PET-OMat-S (machine-learned potential) predicts that C5Hf4Zr (No. 139) (-1.5% biaxial strain in the (001) plane) has a mean atomic volume of 12.3 Å³/atom.